Simulation summary

RPBE ΔSCF on r²SCAN+rVV10 geometries run on Ru(0001), with a quarter layer of O in hcp hollows (2×2), surface Ru atom (bonded to O and 9 Ru, and to Ti of the adsorbate; 1.2 Å below the adsorbate-free surface's top heavy atom) beside intact adsorbed TiBr4, coverage 0.99 per nm² (remark: its lab check passed, but had no case like this; partly dissociated, with a bond stretched by over 18%; at best metastable, as a reacted form is lower; a bond of the surface opens) finished: EB(Ru 3d5/2) (EF = 0, calibrated to one experimental line) = 279.84 eV, Ru 3d5/2 relative binding energy (substrate line set to zero) = -0.16 eV
r²SCAN ΔSCF on r²SCAN+rVV10 geometries run on pristine Rh(111), Ru atom (bonded to H and 6 C, and to 3 Rh of the surface) of intact adsorbed Ru(EtCp)2, adsorption density 1.01 nm⁻² (remark: its lab check passed, but had no case like this; partly dissociated, with a bond stretched by over 18%; its calibration, in a metal, may not carry over; less sure for a transition metal in a compound) finished: EB(Ru 3d5/2) (EF = 0, calibrated to one experimental line) = 279.67 eV
PBEsol ΔSCF on r²SCAN+rVV10 geometries run on clean RuAl(110) slab, surface Ru atom (bonded to 6 Al and 4 Ru, and to Ru of the adsorbate; 0.1 Å above the adsorbate-free surface's top heavy atom; Ru-Al 2.53 to 2.63 Å, Ru-Ru 2.98 to 3.10 Å, Ru-adsorbate Ru 3.02 Å) beside intact adsorbed (benzene)(1,3-cyclohexadiene)ruthenium, adsorption density 1.00 nm⁻² (remark: its lab check passed, but had no case like this; partly dissociated, with a bond stretched by over 18%; its calibration, in a metal, may not carry over; at best metastable, as a reacted form is lower) finished: EB(Ru 3d5/2) (EF = 0, calibrated to one experimental line) = 278.68 eV
RPBE ΔSCF on r²SCAN+rVV10 geometries run on bare W(110), Ru atom (bonded to 6 C, and to 4 W of the surface) of intact adsorbed RuCp2, coverage 0.88 per nm² (remark: its lab check passed, but had no case like this; partly dissociated, with a bond stretched by over 18%; its calibration, in a metal, may not carry over; less sure for a transition metal in a compound) finished: EB(Ru 3d5/2) (EF = 0, calibrated to one experimental line) = 279.80 eV
r²SCAN ΔSCF on r²SCAN+rVV10 geometries run on bare Si0.5Ge0.5(100), with buckled dimers (p(2×2)), Ru atom (in O3Ru; bonded to 3 O, and to Si and 2 Ge of the surface) of reacted RuO4 (split into ORu (on Ge and Si), 2 × O (on Ge and Si) and O (on Si)), coverage 0.82 per nm² (remark: its lab check passed, but had no case like this; one random arrangement of the alloy; its calibration, in a metal, may not carry over; other products may be lower; less sure for a transition metal in a compound) finished: Ru 3d5/2 BE (vs. E_vac of the adsorbate-free surface, one-point calibration to experiment) = 284.61 eV